| compound | symmetry | system | theory | result |
|---|---|---|---|---|
| aurous chloride | I4$_{1}$/amd | -1.5% (001) biaxial strain | HSE06@PBE | calculated E$_{gap}$ 2.22 eV |
| ordered Ga$_{0.5}$Al$_{0.5}$N | R-3m | - | hybrid DFT (HSE06) | calculated E$_{g}$^dir 4.285 eV |